We ran r²SCAN on MgCdSi2P4 [I-42m] and found that its density is 3.14 g/cm³, its energy above competing phases is 95 meV/atom and its cohesive energy is 3.53 eV/atom.
When Th2ZnGa3 [Fmmm] is calculated with r²SCAN, the density is 9.21 g/cm³, the energy above competing phases is -9 meV/atom, the cohesive energy is 4.31 eV/atom and the states at Fermi level is 0.39 per eV per atom.
When KBO2 [R-3c] is calculated with r²SCAN+rVV10, the density is 2.48 g/cm³, the energy above competing phases is -48 meV/atom and the cohesive energy is 5.71 eV/atom. Experimentally, it has a density of 2.3 g/cm³ (298 K).
We ran r²SCAN+rVV10 on Cs3Mn2Br7 [I4/mmm] and found that its density is 4.38 g/cm³, its energy above competing phases is 15 meV/atom and its cohesive energy is 3.32 eV/atom.
When Tl2CdTe2 [P21/c] is calculated with r²SCAN+rVV10, the density is 7.80 g/cm³ and the cohesive energy is 2.59 eV/atom.
We ran r²SCAN on Sn7SiO16 [Immm] and found that its density is 6.69 g/cm³, its energy above competing phases is 71 meV/atom and its cohesive energy is 4.98 eV/atom.
We ran r²SCAN on ZrTa2AlC2 [P63/mmc] and found that its density is 10.03 g/cm³, its energy above competing phases is 7 meV/atom, its cohesive energy is 7.46 eV/atom and its states at Fermi level is 0.24 per eV per atom.
When Ca4Al2N [Cmmm] is calculated with r²SCAN, the density is 2.27 g/cm³, the energy above competing phases is -6 meV/atom, the cohesive energy is 3.48 eV/atom and the states at Fermi level is 0.29 per eV per atom.
We ran r²SCAN on Ti2TaMo2 [R-3m] and found that its density is 9.48 g/cm³, its energy above competing phases is -5 meV/atom, its cohesive energy is 5.83 eV/atom and its states at Fermi level is 1.08 per eV per atom.
When MoBe8Sn4Si3P16 [I-4] is calculated with HSEsol, the density is 3.52 g/cm³ and the energy above competing phases is 106 meV/atom.
We ran r²SCAN on Fe5Ga3Ge2 [P21] and found that its density is 8.10 g/cm³, its energy above competing phases is 121 meV/atom, its cohesive energy is 3.94 eV/atom and its states at Fermi level is 0.54 per eV per atom.
When Fe11Ti5O24 [P1] is calculated with r²SCAN, the density is 5.02 g/cm³, the energy above competing phases is 26 meV/atom and the cohesive energy is 5.80 eV/atom.
We ran r²SCAN on LuYO2(O2) [Cm] and found that its density is 7.26 g/cm³, its energy above competing phases is 17 meV/atom and its cohesive energy is 6.51 eV/atom.
When MgPtIn4 [I4/mcm] is calculated with r²SCAN+rVV10, the density is 8.63 g/cm³, the energy above competing phases is -5 meV/atom, the cohesive energy is 3.45 eV/atom and the states at Fermi level is 0.37 per eV per atom.
We ran r²SCAN on In5Pb [Cmmm] and found that its density is 7.95 g/cm³, its cohesive energy is 2.46 eV/atom and its states at Fermi level is 0.45 per eV per atom.
When GeSb2Te4 [R3m] is calculated with r²SCAN+rVV10, the density is 6.26 g/cm³, the energy above competing phases is 15 meV/atom and the cohesive energy is 2.89 eV/atom. Measurements on GeSb2Te4 (stable, layered, R-3m) find a density of 6.467 g/cm³ (calculated from lattice parameters).